Simulation summary

r²SCAN predicts that wolfram (space group Im-3m) (strained along the (100) plane normal, no lateral cell relaxation) (remark: past the first instability in r2SCAN) has a stored elastic energy at 36% elongation of 1579.6 meV atom⁻¹.
r²SCAN gives an ordered alloy with Si on 1 of 8 Al sites in AlN (space group P63mc) (wurtzite structure, neutral Al7SiN8 cell of symmetry P3m1, in shear on (10-10) along [-12-10], other stresses relaxed) a stored elastic energy under 1.4% shear deformation of 0.8 meV atom⁻¹, a stored elastic energy under 3.5% shear deformation of 4.8 meV atom⁻¹, a stored elastic energy under 7% shear deformation of 18.7 meV atom⁻¹, a stored elastic energy under 10.5% shear deformation of 40.9 meV atom⁻¹, a stored elastic energy under 14% shear deformation of 70.1 meV atom⁻¹ and a stored elastic energy under 17.5% shear deformation of 105.2 meV atom⁻¹.
r²SCAN predicts that an ordered alloy with yttrium at a site fraction x = 1/8 on the gallium sublattice of gallium monoarsenide (space group F-43m) (Ga7YAs8 (F-43m), uncharged cell, stretched in the [111] direction with all other strains free to relax) has a stored elastic energy at 13.8% elongation of 106.4 meV atom⁻¹ and a stored elastic energy at 15% elongation of 120.2 meV atom⁻¹.
r²SCAN predicts that moly disilicide (space group I4/mmm) (C11b-type, [111] tensile loading, transverse and shear stresses relaxed) has a stored elastic energy at 1% elongation of 2.0 meV atom⁻¹, a stored elastic energy at 2.5% elongation of 12.3 meV atom⁻¹, a stored elastic energy at 5% elongation of 46.4 meV atom⁻¹, a stored elastic energy at 7.5% elongation of 97.6 meV atom⁻¹ and a stored elastic energy at 10% elongation of 161.3 meV atom⁻¹.
r²SCAN gives copper (space group Fm-3m) (stretched along [100], otherwise unconstrained) (remark: past the first instability in r2SCAN) a stored elastic energy at 35% elongation of 378.0 meV atom⁻¹, a stored elastic energy at 37.5% elongation of 421.2 meV atom⁻¹, a stored elastic energy at 40% elongation of 464.3 meV atom⁻¹, a stored elastic energy at 42.5% elongation of 507.0 meV atom⁻¹ and a stored elastic energy at 45% elongation of 548.8 meV atom⁻¹.
r²SCAN gives InP (space group F-43m) (in biaxial tension in (110), equal strains in the plane, free along its normal) a strain energy at 0.8% biaxial strain of 1.4 meV atom⁻¹, a strain energy at 2% biaxial strain of 8.6 meV atom⁻¹, a strain energy at 4% biaxial strain of 33.5 meV atom⁻¹, a strain energy at 6% biaxial strain of 73.0 meV atom⁻¹, a strain energy at 8% biaxial strain of 125.4 meV atom⁻¹ and a strain energy at 10% biaxial strain of 188.5 meV atom⁻¹.
r²SCAN predicts that TiN (space group Fm-3m) (in compression along [100], other stresses relaxed) (remark: past the first instability in r2SCAN) has an energy increase ΔE over the unstrained state at 26% compressive strain of 3382.0 meV atom⁻¹, an energy increase ΔE over the unstrained state at 28% compressive strain of 4158.1 meV atom⁻¹ and an energy increase ΔE over the unstrained state at 30% compressive strain of 5004.7 meV atom⁻¹.
r²SCAN gives carbon (space group Fd-3m) (strained along the (110) plane normal, no lateral cell relaxation) a stored elastic energy at 1.2% elongation of 2.9 meV atom⁻¹, a stored elastic energy at 3% elongation of 17.7 meV atom⁻¹, a stored elastic energy at 6% elongation of 66.4 meV atom⁻¹, a stored elastic energy at 9% elongation of 139.6 meV atom⁻¹, a stored elastic energy at 12% elongation of 231.8 meV atom⁻¹ and a stored elastic energy at 15% elongation of 338.0 meV atom⁻¹.
r²SCAN predicts that trisilicon tetranitride (space group P63/m) (β-Si3N4 structure, (11-20)[0001] shear, other stress components relaxed) has a stored elastic energy under 21% shear deformation of 148.8 meV atom⁻¹, a stored elastic energy under 24.5% shear deformation of 198.8 meV atom⁻¹, a stored elastic energy under 26.2% shear deformation of 225.7 meV atom⁻¹ and a stored elastic energy under 28% shear deformation of 253.4 meV atom⁻¹.
r²SCAN predicts that silicon(IV) oxide (space group P3121) (α-quartz phase, strained along the (0001) normal, zero transverse strain) has a stored elastic energy at 15% elongation of 97.7 meV atom⁻¹, a stored elastic energy at 18% elongation of 153.0 meV atom⁻¹, a stored elastic energy at 21% elongation of 222.4 meV atom⁻¹, a stored elastic energy at 24% elongation of 305.2 meV atom⁻¹, a stored elastic energy at 27% elongation of 400.7 meV atom⁻¹ and a stored elastic energy at 30% elongation of 508.1 meV atom⁻¹.
r²SCAN gives an ordered alloy with Pb on 1 of 16 Si sites in Si (space group Fd-3m) (neutral Si15Pb cell of symmetry F-43m, in shear on (111) along [11-2], other stresses relaxed) a stored elastic energy under 21% shear deformation of 118.0 meV atom⁻¹, a stored elastic energy under 24.5% shear deformation of 151.2 meV atom⁻¹, a stored elastic energy under 28% shear deformation of 186.3 meV atom⁻¹, a stored elastic energy under 31.5% shear deformation of 222.6 meV atom⁻¹, a stored elastic energy under 35% shear deformation of 258.7 meV atom⁻¹ and a stored elastic energy under 38.5% shear deformation of 294.1 meV atom⁻¹.
r²SCAN gives BaTiO3 (space group P4mm) (tetragonal perovskite structure, in shear on (010) along [100], other stresses relaxed) (remark: in r2SCAN the structure is unstable, or nearly so, even before it's strained; past the peak, where the crystal may have given way) a stored elastic energy under 23.2% shear deformation of 310.1 meV atom⁻¹.
r²SCAN gives SiC (space group F-43m) (in tension along [110], other stresses relaxed) a stored elastic energy at 1% elongation of 1.5 meV atom⁻¹, a stored elastic energy at 2.5% elongation of 9.4 meV atom⁻¹, a stored elastic energy at 5% elongation of 35.7 meV atom⁻¹, a stored elastic energy at 7.5% elongation of 76.4 meV atom⁻¹, a stored elastic energy at 10% elongation of 128.9 meV atom⁻¹ and a stored elastic energy at 12.5% elongation of 191.0 meV atom⁻¹.
r²SCAN predicts that cobalt disilicide (space group Fm-3m) (cubic fluorite phase, isotropic in-plane tensile strain in (110), stress-free along the normal) (remark: past the first instability in r2SCAN) has a strain energy at 14% biaxial strain of 275.3 meV atom⁻¹, a strain energy at 14.5% biaxial strain of 292.0 meV atom⁻¹, a strain energy at 15% biaxial strain of 307.9 meV atom⁻¹ and a strain energy at 16% biaxial strain of 338.1 meV atom⁻¹.
r²SCAN gives columbium (space group Im-3m) (pure shear stress on the (001) plane in the [100] direction) (remark: the structure may change to another form before the highest stress) a stored elastic energy under 17.5% shear deformation of 36.8 meV atom⁻¹, a stored elastic energy under 21% shear deformation of 65.3 meV atom⁻¹, a stored elastic energy under 24.5% shear deformation of 104.1 meV atom⁻¹, a stored elastic energy under 28% shear deformation of 154.3 meV atom⁻¹ and a stored elastic energy under 29.8% shear deformation of 184.1 meV atom⁻¹.
r²SCAN gives zirconium(IV) oxide (space group P42/nmc) (tetragonal structure, in shear on (010) along [100], other stresses relaxed) a stored elastic energy under 1.4% shear deformation of 1.2 meV atom⁻¹, a stored elastic energy under 3.5% shear deformation of 7.4 meV atom⁻¹ and a stored elastic energy under 7% shear deformation of 29.2 meV atom⁻¹.